First-principles data

TiMn2 (R-3m) by r2SCAN => density 6.32 g/cm³, energy above competing phases 30 meV/atom, cohesive energy 3.82 eV/atom, states at Fermi level 0.64 per eV per atom
Cr2SnBi4 (P2_1/m) by r2SCAN+rVV10 => density 8.87 g/cm³, energy above competing phases 69 meV/atom, cohesive energy 2.95 eV/atom, states at Fermi level 0.25 per eV per atom
YTaVFe3 (R3m) by PBEsol => density 9.57 g/cm³, energy above competing phases 125 meV/atom, states at Fermi level 0.79 per eV per atom
ScVAsSe2 (R-3m) by r2SCAN+rVV10 => density 5.13 g/cm³, energy above competing phases 110 meV/atom, cohesive energy 4.76 eV/atom, states at Fermi level 0.14 per eV per atom
ZrSe4 (P4/mcc) by r2SCAN+rVV10 => density 5.51 g/cm³, energy above competing phases 81 meV/atom, cohesive energy 4.27 eV/atom, states at Fermi level 0.12 per eV per atom
NiCoSe4 (P21/c) by r2SCAN => density 6.81 g/cm³, energy above competing phases 12 meV/atom, cohesive energy 3.57 eV/atom, states at Fermi level 0.23 per eV per atom
Cu5MoO4 (P4/mmm) by r2SCAN => density 6.25 g/cm³, energy above competing phases 299 meV/atom, cohesive energy 4.34 eV/atom, states at Fermi level 0.35 per eV per atom
SrInSi (Pnma), non-spin-polarized by r2SCAN => density 4.84 g/cm³, cohesive energy 3.43 eV/atom, states at Fermi level 0.243 per eV per atom